rock-salt SrS (Fm-3m), (001) surface, 14.9 Å film | PBE+D3(BJ) | electron affinity (EA): 1.69 eV
cadmium mercury zinc telluride (Cd$_2$Hg$_3$ZnTe$_6$) (Cm), (010) face, d$_{slab}$ = 13.5 Å | WC | electron affinity (EA): 3.85 eV
chalcopyrite CuInSe$_2$ (I-42d), (110) face, d$_{slab}$ = 4.1 Å | PBEsol | electron affinity (EA): 4.03 eV [measured: CuInSe2 (chalcopyrite, I-42d): electron affinity 4.58 eV (300 K)]
beta-BaZn$_2$P$_2$, (101) face, d$_{slab}$ = 3.8 Å | PBEsol | electron affinity (EA): 3.43 eV
Mo1 S3 Se3 W2 (Cm), atomically thin sheet, 1L | LDA (remark: doubtful) | electron affinity (EA): 3.60 eV
sodium potassium chloride (NaKCl$_2$) (R-3m), (11-20) face, d$_{slab}$ = 4.3 Å | LDA | electron affinity (EA): 1.98 eV
chalcopyrite CuGaSe$_2$, (110) face, d$_{slab}$ = 17.7 Å | HSE06 | electron affinity (EA): 3.93 eV [measured: CuGaSe2 (I-42d): electron affinity 4 eV]
Mo1 S2 Se2 Te2 W2, atomically thin sheet | HSE06@PBE | electron affinity (EA): 3.35 eV
Pb1 Se1 Sn1 Te1 (R3m), (11-20) face, d$_{slab}$ = 6.6 Å | LDA | electron affinity (EA): 4.31 eV
As1 B1, (110) surface slab, film thickness ~14 Å | HSE06+D3(BJ) | electron affinity (EA): 4.48 eV
Se1 Te1 W1 (Pm), atomically thin sheet, 1L | PBEsol | electron affinity (EA): 3.70 eV
SnGeSSe (Pmc21), sheet, 2 layers | rev-vdW-DF2 (remark: doubtful) | electron affinity (EA): 4.22 eV
Ge1 S1 Sn1 Te1 (R3m), (11-20) face, d$_{slab}$ = 4.1 Å | PBEsol | electron affinity (EA): 3.84 eV
cubic AlAs, (110) face, d$_{slab}$ = 12.2 Å | r2SCAN | electron affinity (EA): 4.27 eV [measured: AlAs (F-43m): electron affinity 3.5 eV (approximate value)]
CdHgTe2 (Pmc21), (110) surface, 11.9 Å film | r2SCAN+D4 | electron affinity (EA): 4.22 eV
CdHgBe2S4 (P3m1), (11-20) surface, 5.6 Å film | PBE0@PBE | electron affinity (EA): 3.25 eV